Simulation summary

According to MACE-MPA-0 (machine-learned potential), monoclinic GaO₈ScTa₂ (space group Cm) has a bulk modulus B of 159 GPa.
At the PBEsol level, trigonal Ba₂EuSb₂ (space group P3̄m1) shows a bulk modulus B of 29 GPa.
According to PBEsol, TaAs (space group Cmcm) has a bulk modulus B of 187 GPa.
At the PBEsol level, hexagonal scandium antimonide (space group P6₃/mmc) shows a bulk modulus B of 71 GPa. Experimentally, ScSb (Fm-3m) has a bulk modulus of 58 GPa.
At the PET-OMat-S (machine-learned potential) level, CuTiN2 (space group Pnma) shows a bulk modulus B of 160 GPa.
According to r²SCAN, orthorhombic CoMn (space group Pnma) has a bulk modulus B of 308 GPa.
At the r²SCAN level, tetragonal CaS₅Sr₄ (space group I4/mmm) shows a bulk modulus B of 54 GPa.
According to PBEsol, cubic FeH₆LiNa₂ (space group Fm3̄m) has a bulk modulus B of 42 GPa.